Calculated properties

Crystal  Space group  Case  Theory  Remark  Result
tetragonal ordered SrHf₀.₅Ti₀.₅O₃  #87  +1.6% biaxial strain in the (110) plane  PET-MAD-S 1.6 (machine-learned potential)  -  E_strained − E_unstrained 7.425 meV per atom; ⟨σ_∥⟩ (tension positive) 5.678 GPa
trigonal Cd₃BeS₂Se₂  #156  -  RPBE  doubtful  stiffness matrix element C11 52.25 GPa; stiffness matrix element C12 46.80 GPa; stiffness matrix element C13 35.68 GPa; stiffness matrix element C33 105.7 GPa; stiffness matrix element C44 14.18 GPa